DFT results

- amorphous InGaZnO4, O atom (of those within 4 Å) whose 1s level changes most at interstitial H (charge -1): LAK ΔSCF on r2SCAN geometries (remark: not checked against measurements; a learned potential made the glass; some sites aren't minima in HSE06; some sites include a lasting rearrangement of the glass; most sites probably have a lower form) O 1s XPS BE shift variability between sites (1 SD, n = 66) 0.45 eV